Calculated properties

Within r2SCAN, tetragonal CaTiPt2 in P4/mmm is found to have an orbital-resolved DOS at E_F for Ca 3d (eV⁻¹ per Ca atom) of 0.38, an orbital-resolved DOS at E_F for Ti 3d (eV⁻¹ per Ti atom) of 1.13 and an orbital-resolved DOS at E_F for Pt 5d (eV⁻¹ per Pt atom) of 0.26.
Within r2SCAN, tetragonal Mg2Ir2Al in P4/mbm is found to have an orbital-resolved DOS at E_F for Ir 5d (eV⁻¹ per Ir atom) of 0.17 and an orbital-resolved DOS at E_F for Al 3p (eV⁻¹ per Al atom) of 0.15.
Within r2SCAN, monoclinic Y5GeS5 in C2/m is found to have an orbital-resolved DOS at E_F for Y 4d (eV⁻¹ per Y atom) of 0.34, an orbital-resolved DOS at E_F for Ge 4s (eV⁻¹ per Ge atom) of 0.001, an orbital-resolved DOS at E_F for Ge 4p (eV⁻¹ per Ge atom) of 0.088 and an orbital-resolved DOS at E_F for S 3p (eV⁻¹ per S atom) of 0.033.
triclinic Sr2La2MgRu3O12 in P1 was studied in r2SCAN, where its orbital-resolved DOS at E_F for Sr 4d (eV⁻¹ per Sr atom) equals 0.007, its orbital-resolved DOS at E_F for La 5d (eV⁻¹ per La atom) equals 0.014, its orbital-resolved DOS at E_F for La 4f (eV⁻¹ per La atom) equals 0.005, its orbital-resolved DOS at E_F for Ru 4d (eV⁻¹ per Ru atom) equals 0.25 and its orbital-resolved DOS at E_F for O 2p (eV⁻¹ per O atom) equals 0.027.
tetragonal V2CrRh9 in P4/mmm was studied in r2SCAN, where its orbital-resolved DOS at E_F for V 3d (eV⁻¹ per V atom) equals 0.77, its orbital-resolved DOS at E_F for Cr 3d (eV⁻¹ per Cr atom) equals 1.36 and its orbital-resolved DOS at E_F for Rh 4d (eV⁻¹ per Rh atom) equals 0.64.
orthorhombic HfGa3Al2 in Cmmm was studied in r2SCAN, where its orbital-resolved DOS at E_F for Hf 5d (eV⁻¹ per Hf atom) equals 0.67, its orbital-resolved DOS at E_F for Ga 4s (eV⁻¹ per Ga atom) equals 0.089, its orbital-resolved DOS at E_F for Ga 4p (eV⁻¹ per Ga atom) equals 0.20 and its orbital-resolved DOS at E_F for Al 3p (eV⁻¹ per Al atom) equals 0.22.
Within r2SCAN, hexagonal Sc2AgZn6 in P6/mmm is found to have an orbital-resolved DOS at E_F for Sc 3d (eV⁻¹ per Sc atom) of 1.29, an orbital-resolved DOS at E_F for Ag 4d (eV⁻¹ per Ag atom) of 0.038 and an orbital-resolved DOS at E_F for Zn 3d (eV⁻¹ per Zn atom) of 0.013.
NbRuGe in Ima2 was studied in r2SCAN, where its orbital-resolved DOS at E_F for Nb 4d (eV⁻¹ per Nb atom) equals 0.92, its orbital-resolved DOS at E_F for Ru 4d (eV⁻¹ per Ru atom) equals 0.70, its orbital-resolved DOS at E_F for Ge 4s (eV⁻¹ per Ge atom) equals 0.013 and its orbital-resolved DOS at E_F for Ge 4p (eV⁻¹ per Ge atom) equals 0.11.
Within r2SCAN, orthorhombic Yb3Cu4Si4 in Immm is found to have an orbital-resolved DOS at E_F for Yb 5d (eV⁻¹ per Yb atom) of 0.41, an orbital-resolved DOS at E_F for Yb 4f (eV⁻¹ per Yb atom) of 3.45, an orbital-resolved DOS at E_F for Cu 3d (eV⁻¹ per Cu atom) of 0.15 and an orbital-resolved DOS at E_F for Si 3p (eV⁻¹ per Si atom) of 0.40.
tetragonal ScHf5Si4 in P4/m was studied in r2SCAN, where its orbital-resolved DOS at E_F for Sc 3d (eV⁻¹ per Sc atom) equals 1.17, its orbital-resolved DOS at E_F for Hf 5d (eV⁻¹ per Hf atom) equals 0.79 and its orbital-resolved DOS at E_F for Si 3p (eV⁻¹ per Si atom) equals 0.098.
orthorhombic MgZnAl6 in Amm2 was studied in r2SCAN, where its orbital-resolved DOS at E_F for Zn 3d (eV⁻¹ per Zn atom) equals 0.016 and its orbital-resolved DOS at E_F for Al 3p (eV⁻¹ per Al atom) equals 0.29.
Within r2SCAN, monoclinic Sc4FeBi in C2/c is found to have an orbital-resolved DOS at E_F for Sc 3d (eV⁻¹ per Sc atom) of 0.54, an orbital-resolved DOS at E_F for Fe 3d (eV⁻¹ per Fe atom) of 0.40, an orbital-resolved DOS at E_F for Bi 6s (eV⁻¹ per Bi atom) of 0.011 and an orbital-resolved DOS at E_F for Bi 6p (eV⁻¹ per Bi atom) of 0.11.
V2MoRh in P4/mmm was studied in r2SCAN, where its orbital-resolved DOS at E_F for V 3d (eV⁻¹ per V atom) equals 1.21, its orbital-resolved DOS at E_F for Mo 4d (eV⁻¹ per Mo atom) equals 0.21 and its orbital-resolved DOS at E_F for Rh 4d (eV⁻¹ per Rh atom) equals 0.70.
Within r2SCAN, tetragonal Ti5InAl4 in P4/mmm is found to have an orbital-resolved DOS at E_F for Ti 3d (eV⁻¹ per Ti atom) of 1.26, an orbital-resolved DOS at E_F for In 5s (eV⁻¹ per In atom) of 0.017, an orbital-resolved DOS at E_F for In 5p (eV⁻¹ per In atom) of 0.22 and an orbital-resolved DOS at E_F for Al 3p (eV⁻¹ per Al atom) of 0.19.
Within r2SCAN, orthorhombic HoNiGa4 in Cmcm is found to have an orbital-resolved DOS at E_F for Ho 5d (eV⁻¹ per Ho atom) of 0.42, an orbital-resolved DOS at E_F for Ni 3d (eV⁻¹ per Ni atom) of 0.30, an orbital-resolved DOS at E_F for Ga 4s (eV⁻¹ per Ga atom) of 0.048 and an orbital-resolved DOS at E_F for Ga 4p (eV⁻¹ per Ga atom) of 0.19.
orthorhombic ScB2C in Pbam was studied in r2SCAN, where its orbital-resolved DOS at E_F for Sc 3d (eV⁻¹ per Sc atom) equals 0.45, its orbital-resolved DOS at E_F for B 2p (eV⁻¹ per B atom) equals 0.11 and its orbital-resolved DOS at E_F for C 2p (eV⁻¹ per C atom) equals 0.078.